{"compound": "Cu2CdSiSe4", "space_group": "Pmn21", "system": "Te substituting for Cu, 1 in 8", "method": "DD-RSH-CAM", "calculated largest spacing between adjacent energy levels near the Fermi level [eV]": 1.125, "calculated energy of the lowest unoccupied state relative to the highest occupied state [eV]": 1.125, "net spin magnetisation per cell [Bohr magnetons]": 1, "max. atomic spin moment ms [Bohr magnetons]": 0.318}
{"compound": "NaH4AsO5", "space_group": "P21/m", "system": "N on the O site (next to 1 As and 3 H), 10% N-doped", "method": "HISS", "calculated energy of the lowest unoccupied state relative to the highest occupied state [eV]": 3.613, "net spin magnetisation per cell [Bohr magnetons]": 1, "max. atomic spin moment ms [Bohr magnetons]": 0.595}